{"compound": "NiIrO4", "space_group": "#65", "method": "DFT (r2SCAN)", "magnetic moment [μ_B/atom]": 0.0}
{"compound": "MgGa2SnN4", "space_group": "#31", "method": "r2SCAN+rVV10", "magnetic moment [μ_B/atom]": 0.0}
{"compound": "Li4Mo3O8", "space_group": "#5", "method": "r2SCAN+U", "magnetic moment [μ_B/atom]": 0.0}
{"compound": "rock-salt strontium polonide", "method": "r2SCAN+rVV10", "magnetic moment [μ_B/atom]": 0.0}
{"compound": "Li3Sr3Cd", "space_group": "#44", "method": "DFT (r2SCAN)", "magnetic moment [μ_B/atom]": 0.0}
{"compound": "CaPdCd2", "space_group": "Pnma", "method": "DFT (r2SCAN)", "magnetic moment [μ_B/atom]": 0.0}
{"compound": "Mg3Ag6Ga", "space_group": "#11", "method": "DFT (r2SCAN)", "magnetic moment [μ_B/atom]": 0.0}
{"compound": "ScZr3N4", "space_group": "#166", "method": "DFT (r2SCAN)", "magnetic moment [μ_B/atom]": 0.0}
{"compound": "CuMg2InSe4", "space_group": "#8", "method": "hybrid DFT (HSE06)", "magnetic moment [μ_B/atom]": 0.0}
{"compound": "Ac6IrO12", "space_group": "R-3", "method": "DFT (r2SCAN)", "magnetic moment [μ_B/atom]": 0.0}
{"compound": "yttrium oxide", "space_group": "#167", "method": "DFT (r2SCAN)", "magnetic moment [μ_B/atom]": 0.0}
{"compound": "LiGeSbSe3", "space_group": "#156", "method": "r2SCAN+rVV10", "magnetic moment [μ_B/atom]": 0.0}
{"compound": "PbBeGeO4", "space_group": "#173", "method": "DFT (r2SCAN)", "magnetic moment [μ_B/atom]": 0.0}
{"compound": "Cu2PSe3", "space_group": "#44", "method": "DFT (r2SCAN)", "magnetic moment [μ_B/atom]": 0.0}
{"compound": "CsMgAlF6", "space_group": "Imma", "method": "r2SCAN+rVV10", "magnetic moment [μ_B/atom]": 0.0}
{"compound": "ScVB4", "space_group": "#191", "method": "DFT (r2SCAN)", "magnetic moment [μ_B/atom]": 0.0}